Calculated properties

hydroxylated m-HfO₂(001) at a bridging OH coverage of 7.6 nm⁻², surface Hf atom (bonded to 6 O, and to Cl of the adsorbate; 1.1 Å below the adsorbate-free surface's top heavy atom) beside intact adsorbed BCl3, at a coverage of 0.95/nm²; PBEsol ΔSCF on r2SCAN+rVV10 geometries (remark: its lab check passed, but had no case like this; less sure for a transition metal in a compound); Hf 4f7/2 binding energy shift relative to the substrate peak 0.40 eV